Crystal  System  Functional  Remark  Through-thickness electric field in the film (positive along P, negative against it) [MV/cm]
a shorted capacitor of wurtzite Ga0.67Sc0.33N (0001) between Rh-ended RhAl(001) electrodes  8 cation planes thick, ordered alloy with zigzag chains of the rarer cation, CsCl-type RhAl strained to fit the film, abrupt single-domain model  LDA on r2SCAN+rVV10 geometries  not checked against measurements  -2.5